Calculated properties

[r2SCAN] Cu2 Ni1 Sn1(001) in Cmcm, film thickness 4.3 Å (remark: doubtful: it includes the strain energy of another functional's geometry): surface energy γ = 1.18 J m⁻²
[CHGNet 0.3.0 (machine-learned potential)] As2 Li1 Sn2 in R-3m: atomic volume = 25.1 Å3/atom
[r2SCAN+D3(BJ)-ATM] FeB-type hafnium monosilicide in Pnma, substitutional zirconium impurity at the hafnium site, substitution level 1/16 (remark: doubtful: it includes the strain energy of another functional's geometry): substitutional energy = -0.25 eV
[HSEsol] Bi (bismuth), (11-20)-oriented film, approximately 14 Å thick: computed E_gap = 0.00 eV
[PBE] Ge1 Mg2 O6 Sn1 in R3, substitutional boron impurity at the tin site, substitution level 1/4 (remark: doubtful): substitutional energy = 2.58 eV
[PBEsol+D3(BJ)+SOC] A-lanthanum oxide(0001), film thickness 12.1 Å: electron affinity (EA) = 1.59 eV; vs measured: La2O3 (P-3m1): electron affinity 1.9 eV
[PBEsol] ordered W0.6Mo0.4(110) in I4/mmm, film thickness 8.9 Å (remark: doubtful): density of states N(E) averaged over approximately EF ± 0.2 eV = 0.834 states/eV per atom
[r2SCAN] C1 Si2 Sn1 in P31m: atomic volume = 17.4 Å3/atom